DFT results

1. ZnHgS2 (P-4m2): r²SCAN (remark: doubtful: it includes the strain energy of another functional's geometry) ΔE_mix vs. F-43m ZnS and F-43m HgS 20.28 meV per atom